Crystal, Space group, System, Functional, Volume [Å³ per atom]
barium hafnium vanadium oxide (BaHfV2O8), No. 164, (10-10) in-plane biaxial strain of +2%, LDA, 16.2
silver mercury tin telluride (Ag2HgSnTe4), No. 121, -, r²SCAN+SOC, 33.9